| compound | case | theory | remark | isotropic ⁴³Ca hyperfine coupling a [MHz] | anisotropic ⁴³Ca hyperfine constant b (A∥ = a + 2b) [MHz] |
|---|---|---|---|---|---|
| monoclinic HfO2 | Li–Ca complex (Li_i–Ca_Hf), charge 0, spin 1/2, about C1 symmetry, nucleus: Ca with 7 O at 2.21 to 2.41 Å and 1 Li at 2.34 Å, part of the defect, 2.36 Å from the atom with the most spin | DD-PBE0 on HSE06 geometries | this charge is never the stable one; the isotropic part lacks core polarization | -2.42 | -1.68 |